Within HSE06 hybrid DFT, BeZn3TeS3 [Cm] (remark: doubtful: it includes the strain energy of another functional's geometry) is found to have a mixing energy relative to BeZn3Te4 and BeZn3S4 in the I-42m structure of 45.65 meV/atom.
monoclinic Zn3BeTe3S [Cm, #8] was studied in PBEsol+D3 (remark: doubtful: it includes the strain energy of another functional's geometry), where its mixing energy relative to BeZn3Te4 and BeZn3S4 in the I-42m structure equals 32.20 meV/atom.